Ta5Mo3 (010) surface (space group #12), 8.0 Å film | HISS | electronic density of states near the Fermi level (within about 0.2 eV): 0.576 states/eV per atom
Ti5Co (10-10) surface (space group #194), 14.1 Å film | DFT-PBEsol | electronic density of states near the Fermi level (within about 0.2 eV): 1.203 states/eV per atom
EuAl2Ge2 (11-20) surface (space group #164), 6.3 Å film | DFT-PBEsol | electronic density of states near the Fermi level (within about 0.2 eV): 1.084 states/eV per atom | spin polarisation of the electronic states near the Fermi level: 77.03 % | highest spin magnetic moment among all atomic sites: 6.819 μB
SrNi4Ga2 (space group I4/mcm), (101) surface, 5.2 Å film | DFT-PBEsol | electronic density of states near the Fermi level (within about 0.2 eV): 0.830 states/eV per atom
Ag4TeSe5 (110) surface (space group #87), 18.5 Å film | DFT (LDA) | electronic density of states near the Fermi level (within about 0.2 eV): 0.489 states/eV per atom
CuAlGe (110) surface (space group #216), 4.1 Å film | DFT (LDA) | electronic density of states near the Fermi level (within about 0.2 eV): 0.314 states/eV per atom
Ta3C2 (11-20) surface (space group #166), 9.4 Å film | DFT-HSE06 | electronic density of states near the Fermi level (within about 0.2 eV): 0.441 states/eV per atom
Sr4In2Ga (10-11) surface (space group #166), 9.5 Å film | DFT-r2SCAN | electronic density of states near the Fermi level (within about 0.2 eV): 1.250 states/eV per atom